We ran DFT (r2SCAN) on ScHfAl (Cmmm) (remark: the magnetic order is undecided) and found that its max. atomic moment is 0.16 μB, its spontaneous magnetization is 0.00 T, its abs((N_↑ − N_↓)/(N_↑ + N_↓)) at EF is 0.00 % and its E(lowest non-FM order) − E(FM) is 0.0 meV per magnetic atom.
When Cu₅Ni₁₀Pb₂V₃ (P4̄m2) is calculated with DFT (r2SCAN), the max. atomic moment is 0.74 μB, the spontaneous magnetization is 0.00 T, the abs((N_↑ − N_↓)/(N_↑ + N_↓)) at EF is 0.00 % and the E(lowest non-FM order) − E(FM) is -7 meV per magnetic atom.
We ran DFT (r2SCAN) on CuO₃Pt₂ (C2/m) (remark: the magnetic order is undecided) and found that its max. atomic moment is 0.73 μB, its spontaneous magnetization is 0.00 T, its abs((N_↑ − N_↓)/(N_↑ + N_↓)) at EF is 0.00 % and its E(lowest non-FM order) − E(FM) is -4 meV per magnetic atom.
When Co₃Ga₄ (I4̄m2) is calculated with DFT (r2SCAN), the max. atomic moment is 0.77 μB, the spontaneous magnetization is 0.00 T and the abs((N_↑ − N_↓)/(N_↑ + N_↓)) at EF is 0.00 %.
When Al₂FeOs₂Sc (P3̄m1) is calculated with DFT (r2SCAN), the max. atomic moment is 2.51 μB, the spontaneous magnetization is 0.00 T, the abs((N_↑ − N_↓)/(N_↑ + N_↓)) at EF is 0.00 % and the E(lowest non-FM order) − E(FM) is -30 meV per magnetic atom.
We ran DFT (r2SCAN) on Zr3Mn3Sn2Si (P-62m) and found that its max. atomic moment is 3.53 μB, its spontaneous magnetization is 0.59 T, its abs((N_↑ − N_↓)/(N_↑ + N_↓)) at EF is 9 % and its E(lowest non-FM order) − E(FM) is 82 meV per magnetic atom.
When AlIr₂O₆ (Pbcn) is calculated with DFT (r2SCAN), the max. atomic moment is 0.42 μB, the spontaneous magnetization is 0.10 T, the abs((N_↑ − N_↓)/(N_↑ + N_↓)) at EF is 28 % and the E(lowest non-FM order) − E(FM) is 7 meV per magnetic atom.
We ran DFT (r2SCAN) on La₁₂NaO₂₄Sn₂V (P1) (remark: the magnetic order is undecided) and found that its max. atomic moment is 1.46 μB, its spontaneous magnetization is 0.04 T and its E(lowest non-FM order) − E(FM) is 0.0 meV per magnetic atom.
When PuNi3-type Ni₃Pr is calculated with DFT (r2SCAN) (remark: 4f moments left out; the magnetic order is undecided), the max. atomic moment is 0.36 μB, the spontaneous magnetization is 0.10 T, the abs((N_↑ − N_↓)/(N_↑ + N_↓)) at EF is 39 % and the E(lowest non-FM order) − E(FM) is 1 meV per magnetic atom. In the lab, it shows a saturation moment per atom of 0.393 μB.
When Cs₂MnSe₂ (Ibam) is calculated with r2SCAN+rVV10, the max. atomic moment is 4.19 μB, the spontaneous magnetization is 0.00 T and the E(lowest non-FM order) − E(FM) is -133 meV per magnetic atom.
When Ba₂FeS₄ (P1̄) is calculated with r2SCAN+rVV10, the max. atomic moment is 3.45 μB, the spontaneous magnetization is 0.00 T and the E(lowest non-FM order) − E(FM) is -239 meV per magnetic atom.
When MoO₉TiV₄ (P3) is calculated with hybrid DFT (HSE06), the max. atomic moment is 1.92 μB, the spontaneous magnetization is 0.15 T and the E(lowest non-FM order) − E(FM) is -148.5 meV per magnetic atom.